{"compound": "Heusler NbCo2Al", "system": "Pb on the Co site, 1 out of 16", "method": "GGA-PBEsol", "substitution energy E_sub [eV]": 4.3}
{"compound": "NaAg3ZrSeS3", "space_group": "R3m", "method": "HSE", "Voigt–Reuss–Hill shear modulus [GPa]": 13.37, "Hill Young's modulus EH [GPa]": 34.99, "ΔH_mix relative to NaAg3ZrSe4 (P-43m) and NaAg3ZrS4 (P-43m) [meV per atom]": -0.620, "polycrystalline Poisson's ratio ν (Hill average)": 0.309, "isotropic aggregate VP [km s⁻¹]": 3.361, "shear sound speed (polycrystalline) [km s⁻¹]": 1.768}
{"compound": "(110)-oriented Cs5AuBr4 surface", "space_group": "I4/mmm", "system": "14.4 Å slab", "method": "AM05", "remark": "doubtful: it includes the strain energy of another functional's geometry", "surface energy γ [J m-2]": 0.1}
{"compound": "(001)-oriented Pd6Au3In2Sb surface", "space_group": "Immm", "system": "12.9 Å slab", "method": "PET-MAD-S 1.6 (machine-learned potential)", "surface energy γ [J m-2]": 1.2}
{"compound": "C15 TaV2", "space_group": "Fd-3m", "system": "Mn substituting for Ta, 1 in 8", "method": "optB88-vdW", "remark": "doubtful: it includes the strain energy of another functional's geometry", "substitution energy E_sub [eV]": 0.9}
{"compound": "2H-NbS2", "system": "vanadium on the Nb site, 1 out of 8", "method": "r2SCAN+D3(BJ)", "remark": "doubtful: the cells may be in different spin or electronic states, so their differences needn't come from the stated change", "substitution energy E_sub [eV]": 0.3}
{"compound": "(110)-oriented ScNi2Zn surface", "space_group": "P4/mmm", "system": "8.8 Å slab", "method": "HSE", "remark": "doubtful: it includes the strain energy of another functional's geometry", "surface energy γ [J m-2]": 1.3}
{"compound": "Hf2NiAl3", "space_group": "P63/mmc", "system": "neutral vacancy on the Ni sublattice, 36-atom host supercell, chemical potentials taken from the elemental phases", "method": "MACE-MPA-0 (machine-learned potential)", "E_form [eV]": 2.4}
{"compound": "(110)-oriented Ti5Mn4Cu surface", "space_group": "P4/mmm", "system": "4.2 Å slab", "method": "PET-OMat-S (machine-learned potential)", "surface energy γ [J m-2]": 2.0}
{"compound": "LaPd4In2", "system": "(101) slab, ca. 9 Å thick, in the ordered crystal's own setting, outermost In sites occupied by Sn", "method": "GGA-PBEsol", "WF [eV]": 4.5}
{"compound": "Cd8SeSTe6", "space_group": "Pm", "method": "Stillinger-Weber (force field)", "B0 [GPa]": 46}
{"compound": "Ga4AlAsSb4", "space_group": "Cm", "system": "neutral vacancy on the Ga sublattice (site 2 of 4), 30-atom host supercell, chemical potentials taken from the elemental phases", "method": "DFT-LDA", "remark": "doubtful: it includes the strain energy of another functional's geometry", "E_form [eV]": 2.5}
{"compound": "YSc2In3N6", "space_group": "Pmmm", "method": "DFT-LDA", "calculated electronic gap between occupied and empty levels [eV]": 0.080}
{"compound": "Rb2MoO2S2", "space_group": "C2/c", "system": "(001) surface, 12.7 Å film", "method": "HSE", "mean NN distance [Å]": 2.211, "geometric slab thickness excluding atomic radii [Å]": 11.93, "separation of the closest pair of atoms [Å]": 1.727}
{"compound": "ZrTiPdIn", "space_group": "P4mm", "system": "(110) surface, 6.4 Å film", "method": "PET-MAD-S 1.6 (machine-learned potential)", "surface energy γ [J m-2]": 1.5}
{"compound": "(010)-oriented ScMoB2 surface", "space_group": "Amm2", "system": "6.5 Å slab", "method": "r²SCAN", "mean NN distance [Å]": 2.033, "geometric slab thickness excluding atomic radii [Å]": 4.981, "separation of the closest pair of atoms [Å]": 1.721}
{"compound": "BaBi2O4", "space_group": "R-3m", "system": "nanosheet, 3L", "method": "r2SCAN+D3(BJ)", "electron effective mass m* [m₀]": 1.41}
{"compound": "(10-10)-oriented LaNi2Ga surface", "space_group": "R-3m", "system": "12.0 Å slab", "method": "r²SCAN", "average DOS within approximately ±0.2 eV of the Fermi level [states/eV per atom]": 0.682}
{"compound": "Cd4S3Se", "space_group": "Pm", "system": "neutral vacancy on the Se sublattice, 32-atom host supercell, chemical potentials taken from the elemental phases", "method": "MACE-MPA-0 (machine-learned potential)", "E_form [eV]": 2.4}
{"compound": "Ba3Pt4Zn7", "space_group": "P-1", "method": "r2SCAN+D3(BJ)", "average DOS within approximately ±0.4 eV of the Fermi level [states/eV per atom]": 0.400}
{"compound": "SrAu6Ga2", "space_group": "C2/m", "system": "neutral vacancy on the Sr sublattice, 36-atom host supercell, chemical potentials taken from the elemental phases", "method": "PET-OMat-S (machine-learned potential)", "E_form [eV]": 3.3}
{"compound": "PuH3", "space_group": "P63/mmc", "method": "DFT-LDA", "remark": "not the ground state", "average DOS within approximately ±0.4 eV of the Fermi level [states/eV per atom]": 1.392, "spin polarization P close to the Fermi level [%]": 95.60, "highest spin magnetic moment among all atomic sites [μB]": 3.882}
{"compound": "Rh2Pt", "space_group": "P-3m1", "system": "Al on the Pt site, 1 out of 9", "method": "r²SCAN", "average DOS within approximately ±0.4 eV of the Fermi level [states/eV per atom]": 1.303}
{"compound": "CaMnP2O7", "space_group": "P-1", "method": "r²SCAN", "highest spin magnetic moment among all atomic sites [μB]": 4.590}